Simulation summary

amorphous In-Zn-O with In:Zn = 1:2, O atom (neighbours Zn at 1.94 Å (which has 5 O), In at 2.06 Å (5 O), In at 2.17 Å (4 O), Zn at 2.29 Å (5 O); 3.17 Å from the defect) at an O vacancy (charge +1; the missing O was bonded to 2 In and 2 Zn; nearest metals In at 1.7 Å, Zn at 2.2 Å, Zn at 2.5 Å, In at 2.6 Å and Zn at 2.9 Å); HSE06 on r2SCAN geometries (remark: a learned potential made the glass; it may ionize in a larger cell; this form is never the stable one in HSE06); spin-up minus spin-down s-electron count in the atomic PAW sphere: 0.006 electrons; on-site p spin magnetisation within the PAW radius: 0.081 electrons
amorphous In-Zn-O with In:Zn = 1:5, In atom (neighbours O at 2.09, 2.10, 2.14, 2.20 and 2.57 Å; nearest metal Zn at 2.95 Å; 2.24 Å from the defect) at an O vacancy (charge +1; the missing O was bonded to 3 In; nearest metals In at 2.0 Å, In at 2.0 Å, In at 2.2 Å, Zn at 3.2 Å and Zn at 3.2 Å); r²SCAN (remark: a learned potential made the glass; it may ionize in a larger cell; this form is never the stable one in HSE06); spin-up minus spin-down s-electron count in the atomic PAW sphere: 0.014 electrons; on-site p spin magnetisation within the PAW radius: 0.020 electrons; d-projected spin population within the atomic PAW sphere: 0.009 electrons
amorphous In-Ga-O with In:Ga = 1:1, O atom (neighbours Ga at 1.86 Å (which has 3 O), In at 2.21 Å (6 O), In at 2.21 Å (6 O), In at 2.40 Å (6 O); 3.1 Å from the defect) at an O vacancy (charge +1; the missing O was bonded to 1 In and 2 Ga; nearest metals Ga at 1.7 Å, In at 1.9 Å, Ga at 2.5 Å, Ga at 3.3 Å and In at 3.4 Å); LAK on r2SCAN geometries (remark: a learned potential made the glass; this form is never the stable one in HSE06); spin-up minus spin-down s-electron count in the atomic PAW sphere: 0.003 electrons; on-site p spin magnetisation within the PAW radius: 0.037 electrons
amorphous Ga-Zn oxide (Ga:Zn = 5:1), Ga atom (neighbours O at 1.82, 1.87, 1.92 and 1.98 Å; nearest metal Ga at 2.84 Å; 1.67 Å from the defect) at an O vacancy (charge +1; the missing O was bonded to 3 Ga; nearest metals Ga at 1.7 Å, Ga at 1.7 Å, Ga at 1.9 Å, Ga at 3.2 Å and Zn at 3.3 Å); HSE06 on r2SCAN geometries (remark: a learned potential made the glass; this form is never the stable one in HSE06); spin-up minus spin-down s-electron count in the atomic PAW sphere: 0.031 electrons; on-site p spin magnetisation within the PAW radius: 0.032 electrons; d-projected spin population within the atomic PAW sphere: 0.014 electrons
amorphous InGaZnO4, Zn atom (neighbours O at 1.87 and 1.95 Å; H at 1.96 Å; nearest metal Ga at 2.54 Å; 1.85 Å from the defect) at an O vacancy holding one H (charge 0; as H on metal; the missing O was bonded to 1 Ga and 2 Zn; nearest metals Zn at 1.9 Å, Ga at 1.9 Å, Zn at 2.2 Å, Ga at 2.8 Å and Zn at 2.9 Å); LAK on r2SCAN geometries (remark: a learned potential made the glass; the structure isn't a minimum in HSE06; this form is never the stable one in HSE06); spin-up minus spin-down s-electron count in the atomic PAW sphere: 0.072 electrons; on-site p spin magnetisation within the PAW radius: 0.074 electrons; d-projected spin population within the atomic PAW sphere: 0.009 electrons
amorphous In-Ga-Zn oxide (In:Ga:Zn = 1:3:2), O atom (neighbours Ga at 1.80 Å (which has 3 O), Zn at 1.94 Å (4 O), Zn at 2.01 Å (4 O); 1.85 Å from the defect) at an O vacancy (charge +1; the missing O was bonded to 2 Ga and 1 Zn; nearest metals Ga at 1.6 Å, Ga at 1.9 Å, Zn at 2.1 Å, Zn at 3.8 Å and Ga at 3.8 Å); r²SCAN (remark: a learned potential made the glass; this form is never the stable one in HSE06); spin-up minus spin-down s-electron count in the atomic PAW sphere: 0.006 electrons; on-site p spin magnetisation within the PAW radius: 0.066 electrons
amorphous In-Ga-O with In:Ga = 3:1, O atom (neighbours In at 2.06 Å (which has 5 O), In at 2.07 Å (5 O), In at 2.14 Å (5 O); 1.8 Å from the defect) at an O vacancy holding one H (charge 0; as H on metal; the missing O was bonded to 4 In; nearest metals In at 1.9 Å, In at 2.0 Å, In at 2.4 Å, In at 3.8 Å and In at 3.8 Å); r²SCAN (remark: a learned potential made the glass; it may ionize in a larger cell; this form is never the stable one in HSE06); spin-up minus spin-down s-electron count in the atomic PAW sphere: 0.005 electrons; on-site p spin magnetisation within the PAW radius: 0.030 electrons
amorphous mixed oxide of indium, gallium and zinc in the atomic proportions 4:1:1, Zn atom (neighbours O at 1.91, 2.00, 2.03 and 2.43 Å; H at 1.81 Å; nearest metal Ga at 2.98 Å; 1.81 Å from the defect) at interstitial H (charge 0; as H on metal; nearest metals Zn at 1.8 Å, Zn at 2.3 Å, Zn at 2.3 Å, Ga at 2.3 Å and Ga at 2.5 Å); HSE06 on r2SCAN geometries (remark: a learned potential made the glass; the structure isn't a minimum in HSE06; this form is never the stable one in HSE06); spin-up minus spin-down s-electron count in the atomic PAW sphere: 0.008 electrons; on-site p spin magnetisation within the PAW radius: 0.024 electrons; d-projected spin population within the atomic PAW sphere: 0.036 electrons
amorphous mixed oxide of indium, gallium and zinc in the atomic proportions 5:1:6, In atom (neighbours O at 2.10, 2.11, 2.18, 2.19 and 2.26 Å; nearest metal Ga at 3.17 Å; 5.65 Å from the defect) at an O vacancy (charge +1; the missing O was bonded to 1 In and 3 Zn; nearest metals In at 2.0 Å, Zn at 2.4 Å, Zn at 2.5 Å, Zn at 2.7 Å and Zn at 3.7 Å); HSE06 on r2SCAN geometries (remark: a learned potential made the glass; this form is never the stable one in HSE06); spin-up minus spin-down s-electron count in the atomic PAW sphere: 0.004 electrons; on-site p spin magnetisation within the PAW radius: 0.002 electrons; d-projected spin population within the atomic PAW sphere: 0.001 electrons
amorphous mixed oxide of indium, gallium and zinc in the atomic proportions 3:1:1, In atom (neighbours O at 2.10, 2.18, 2.20 and 2.21 Å; nearest metal In at 3.09 Å; 1.87 Å from the defect) with the most spin in its sphere at an O vacancy (charge +1; the missing O was bonded to 3 In; nearest metals In at 1.9 Å, In at 2.1 Å, In at 2.7 Å, Zn at 3.2 Å and In at 3.6 Å); r²SCAN (remark: a learned potential made the glass; this form is never the stable one in HSE06); spin-up minus spin-down s-electron count in the atomic PAW sphere: 0.069 electrons; on-site p spin magnetisation within the PAW radius: 0.072 electrons; d-projected spin population within the atomic PAW sphere: 0.007 electrons
amorphous Ga-Zn oxide (Ga:Zn = 1:1), Zn atom (neighbours O at 1.88, 1.94 and 1.95 Å; nearest metal Zn at 2.82 Å; 2.14 Å from the defect) at an O vacancy (charge +1; the missing O was bonded to 4 Zn; nearest metals Zn at 1.9 Å, Zn at 1.9 Å, Zn at 2.1 Å, Zn at 2.8 Å and Ga at 3.3 Å); HSE06 on r2SCAN geometries (remark: a learned potential made the glass; this form is never the stable one in HSE06); spin-up minus spin-down s-electron count in the atomic PAW sphere: 0.005 electrons; on-site p spin magnetisation within the PAW radius: 0.006 electrons; d-projected spin population within the atomic PAW sphere: 0.009 electrons
amorphous In-Ga-Zn oxide (In:Ga:Zn = 1:1:4), O atom (neighbours Zn at 1.84 Å (which has 3 O), Zn at 1.94 Å (4 O), Zn at 1.95 Å (4 O); 2.95 Å from the defect) at an O vacancy (charge +1; the missing O was bonded to 1 Ga and 3 Zn; nearest metals Ga at 1.7 Å, Zn at 1.7 Å, Zn at 2.2 Å, Zn at 2.6 Å and Zn at 2.9 Å); LAK on r2SCAN geometries (remark: a learned potential made the glass; this form is never the stable one in HSE06); spin-up minus spin-down s-electron count in the atomic PAW sphere: 0.003 electrons; on-site p spin magnetisation within the PAW radius: 0.074 electrons
amorphous Ga-Zn oxide (Ga:Zn = 1:5), O atom (neighbours Zn at 1.87 Å (which has 4 O), Zn at 1.93 Å (4 O), Zn at 1.97 Å (4 O); 3.6 Å from the defect) at interstitial H (charge 0; as H on metal; nearest metals Zn at 1.7 Å, Zn at 1.7 Å, Ga at 2.9 Å, Zn at 3.0 Å and Zn at 3.1 Å); LAK on r2SCAN geometries (remark: a learned potential made the glass; the structure isn't a minimum in HSE06; this form is never the stable one in HSE06); spin-up minus spin-down s-electron count in the atomic PAW sphere: 0.002 electrons; on-site p spin magnetisation within the PAW radius: 0.084 electrons
amorphous In-Ga oxide (In:Ga = 1:2), H atom (neighbours Ga at 2.11 Å (which has 4 O); nearest O at 2.28 and 2.28 Å) with the most spin in its sphere at interstitial H (charge 0; as H on metal; nearest metals Ga at 2.1 Å, Ga at 2.5 Å, In at 2.5 Å, Ga at 2.6 Å and Ga at 3.1 Å); LAK on r2SCAN geometries (remark: a learned potential made the glass; this form is never the stable one in HSE06); spin-up minus spin-down s-electron count in the atomic PAW sphere: 0.330 electrons
amorphous In-Ga-Zn oxide (In:Ga:Zn = 4:2:3), In atom (neighbours O at 2.10, 2.11, 2.13, 2.24 and 2.25 Å; nearest metal Zn at 3.06 Å; 2.46 Å from the defect) at an O vacancy (charge +1; the missing O was bonded to 1 In, 1 Ga and 1 Zn; nearest metals Ga at 1.9 Å, Zn at 2.4 Å, In at 2.5 Å, Zn at 2.9 Å and In at 3.5 Å); LAK on r2SCAN geometries (remark: a learned potential made the glass; it may ionize in a larger cell; this form is never the stable one in HSE06); spin-up minus spin-down s-electron count in the atomic PAW sphere: 0.003 electrons; on-site p spin magnetisation within the PAW radius: 0.001 electrons; d-projected spin population within the atomic PAW sphere: 0.002 electrons
amorphous mixed oxide of indium, gallium and zinc in the atomic proportions 5:1:3, In atom (neighbours O at 2.08, 2.12, 2.14 and 2.29 Å; nearest metal Ga at 2.99 Å; 1.94 Å from the defect) with the most spin in its sphere at an O vacancy (charge +1; the missing O was bonded to 3 In and 1 Zn; nearest metals In at 1.9 Å, In at 2.1 Å, In at 2.7 Å, Zn at 2.7 Å and In at 3.6 Å); r²SCAN (remark: a learned potential made the glass; it may ionize in a larger cell; this form is never the stable one in HSE06); spin-up minus spin-down s-electron count in the atomic PAW sphere: 0.079 electrons; on-site p spin magnetisation within the PAW radius: 0.069 electrons; d-projected spin population within the atomic PAW sphere: 0.007 electrons